DFT results

## Tl5LaPo4 (space group C2/m)
r2SCAN+rVV10 results
average partial charge on lanthanum by Bader partitioning: 1.64 e
average partial charge on thallium by Bader partitioning: 0.32 e
average partial charge on polonium by Bader partitioning: -0.81 e